Simulation summary

CdLi$_{2}$I$_{4}$ in I-4 by r2SCAN+rVV10 → mean vibrational wavenumber of the Li sublattice 282 cm⁻¹, mean vibrational wavenumber of the Cd sublattice 95 cm⁻¹, mean vibrational wavenumber of the I sublattice 68 cm⁻¹
Pd2SnO6 in C2/m by r2SCAN+rVV10 → mean vibrational wavenumber of the Pd sublattice 267 cm⁻¹, mean vibrational wavenumber of the Sn sublattice 194 cm⁻¹, mean vibrational wavenumber of the O sublattice 491 cm⁻¹
Sr3V2O3S4 in P63 by DFT-r2SCAN → mean vibrational wavenumber of the Sr sublattice 111 cm⁻¹, mean vibrational wavenumber of the V sublattice 300 cm⁻¹, mean vibrational wavenumber of the O sublattice 417 cm⁻¹, mean vibrational wavenumber of the S sublattice 222 cm⁻¹
L12 Pd$_{3}$Y by DFT-r2SCAN → mean vibrational wavenumber of the Y sublattice 147 cm⁻¹, mean vibrational wavenumber of the Pd sublattice 120 cm⁻¹